Simulation summary

With r²SCAN, we obtain for Y3Ga2Si3 (Cmcm) a field gradient Vzz (Ga) of -3.60 ×10²¹ V/m², a field gradient's asymmetry (Ga) of 0.16, a quadrupole coupling size (Ga) of 14.9 MHz and a highest NQR line (Ga) of 7.49 MHz.

Calculations on tetragonal AlAu5Ca (I-4m2, tetragonal) with r²SCAN yield a field gradient Vzz (Ca) of 0.11 ×10²¹ V/m², a field gradient's asymmetry (Ca) of 0.00, a quadrupole coupling size (Ca) of 0.111 MHz, a highest NQR line (Ca) of 0.024 MHz, a field gradient Vzz (Al) of -1.24 ×10²¹ V/m² and a field gradient's asymmetry (Al) of 0.00.

Calculations on hexagonal Ir3LaSi2 (P6/mmm, hexagonal) with r²SCAN yield a field gradient Vzz (La) of 10.7 ×10²¹ V/m², a field gradient's asymmetry (La) of 0.00, a quadrupole coupling size (La) of 53.4 MHz, a highest NQR line (La) of 11.5 MHz, a field gradient Vzz (Si) of -2.92 ×10²¹ V/m² and a field gradient's asymmetry (Si) of 0.00.

Calculations on TlCuPdF5 (Imma) with r2SCAN+U yield a field gradient Vzz (Tl) of 8.44 ×10²¹ V/m², a field gradient's asymmetry (Tl) of 0.70, a field gradient Vzz (Cu) of 29.2 ×10²¹ V/m², a field gradient's asymmetry (Cu) of 0.05, a quadrupole coupling size (Cu) of 156 MHz and a highest NQR line (Cu) of 77.8 MHz.

With r²SCAN, we obtain for orthorhombic Ta2FeSrN4 (Cmcm, orthorhombic) a field gradient Vzz (Ta) of -10.3 ×10²¹ V/m², a field gradient's asymmetry (Ta) of 0.58, a quadrupole coupling size (Ta) of 789 MHz and a highest NQR line (Ta) of 163 MHz.

Calculations on tetragonal Ir4MgSc5 (P4/mmm, tetragonal) with r²SCAN yield a field gradient Vzz (Mg) of 1.18 ×10²¹ V/m², a field gradient's asymmetry (Mg) of 0.00, a quadrupole coupling size (Mg) of 5.65 MHz and a highest NQR line (Mg) of 1.70 MHz.

With r²SCAN, we obtain for orthorhombic Ir5RuV2 (Amm2, orthorhombic) a field gradient Vzz (Ru) of -3.99 ×10²¹ V/m², a field gradient's asymmetry (Ru) of 0.50, a quadrupole coupling size (Ru) of 44.4 MHz and a highest NQR line (Ru) of 12.8 MHz.

With r²SCAN, we obtain for tetragonal Fe2TaTi3 (P4/mmm, tetragonal) a field gradient Vzz (Ta) of 3.77 ×10²¹ V/m², a field gradient's asymmetry (Ta) of 0.00, a quadrupole coupling size (Ta) of 289 MHz, a highest NQR line (Ta) of 62.0 MHz, a field gradient Vzz (Fe) of 0.09 ×10²¹ V/m² and a field gradient's asymmetry (Fe) of 0.00.